First-principles data

crystal & case & theory & remark & result \\
\hline
atomic Zr adsorbed on Si-terminated ZrSi2(021) (axes c < a < b) & - & rev-vdW-DF2 & - & Bader net charge Q$_{ads}$ 1.01 e; work-function difference between the surface with and without the adsorbate, one adsorbate per 0.92 nm² -0.80 eV; harmonic ν$_{max}$ of the adsorbate 177 1/cm \\
amorphous In-Ga-Zn-O (In:Ga:Zn = 1:2:1) & O atom (bonded to 3 Ga and 1 Zn; 3.90 Å from the defect) at interstitial H (charge -1; as a hydroxyl; nearest metals Zn at 2.3 Å, Ga at 2.4 Å, Zn at 2.9 Å, In at 2.9 Å and Ga at 3.0 Å) & HSE06 on r²SCAN geometries & such values missed their lab check; a learned potential made the glass; metals trap two of the electrons, and in HSE06 such forms are almost never as stable as charge +1; includes a lasting rearrangement of the glass & ¹⁷O quadrupolar coupling constant C_Q 2.32 MHz \\
a-InGaZnO$_4$ at a low density of 4.75 g/cm³ & O atom (bonded to 2 In and 1 Ga; to 2 In, 1 Ga and 1 Zn without the defect; 3.99 Å from the defect) at interstitial H (charge -1; as a hydroxyl; nearest metals Ga at 2.4 Å, In at 2.5 Å, Zn at 2.7 Å, In at 2.9 Å and In at 3.0 Å) & r2SCAN & such values missed their lab check; a learned potential made the glass; metals trap two of the electrons, and in HSE06 such forms are almost never as stable as charge +1 & ¹⁷O quadrupolar coupling constant C_Q 2.48 MHz; electric-field-gradient (EFG) asymmetry η 0.70 \\
CH$_2$CHC(O)CHCCHC/Ni(111) adsorption system & - & r²SCAN+rVV10//rev-vdW-DF2 & the same calculation in rev-vdW-DF2 missed its lab check & energy of formation from CH$_4$(g), H$_2$O(g) and H$_2$(g) 8.55 eV \\